Task: estimate the DFT-r2SCAN result for interstitially incorporated Au in amorphous HfSiO$_4$ (charge state q = 0, lowest-energy site per supercell, averaged over supercells) (remark: this method missed its lab check; a learned potential made the glass).
Answer: distance from Au to its nearest neighbor 2.40 Å

Q: What does DFT-r2SCAN give for positive (interstitial-type) Frank partial with an Au interstitial in Si in Fd$\bar{3}$m, no. 227 (Burgers vector 1/3⟨111⟩, line along ⟨110⟩, fault plane (111), core structure: 5/7 ring, with every atom fourfold, one defect per 15.4 Å of line)?
A: The d$_{NN}$(Au) at the dislocation core, q = +1 is 2.39 Å, the net atomic charge of Au at the dislocation core from Löwdin population analysis, charge state +1 is 0.67 e, the lowest-energy site to core center distance (q = +1) is 2.3 Å and the excess Voronoi cell volume in the defect-free core at its preferred segregation site (charge state +1) is 2.5 %.

Q: What does DFT-r2SCAN give for Au_B at the As core of the 90° Shockley partial dislocation in BAs in F$\bar{4}$3m, no. 216 (Burgers vector 1/6⟨112⟩, line along ⟨110⟩, glide plane (111), core structure: glide set, with the double-period reconstruction, one defect per 13.5 Å of line)?
A: The d$_{NN}$(Au) at the dislocation core, q = -2 is 2.38 Å, the net atomic charge of Au at the dislocation core from Löwdin population analysis, charge state -2 is 0.75 e, the lowest-energy site to core center distance (q = -2) is 0.2 Å and the excess Voronoi cell volume in the defect-free core at its preferred segregation site (charge state -2) is 1.2 %.

Task: estimate the DFT-r2SCAN result for substitutional Au on the Al site at the Al-core 30° Shockley partial in AlSb in F$\bar{4}$3m, no. 216 (Burgers vector 1/6⟨112⟩, line along ⟨110⟩, glide plane (111), core structure: glide set, with its core atoms paired along the line, one defect per 17.5 Å of line).
Answer: nearest-neighbor distance of Au in bulk, q = -2 2.67 Å and q_Löwdin(Au), bulk, defect charge -2 0.51 e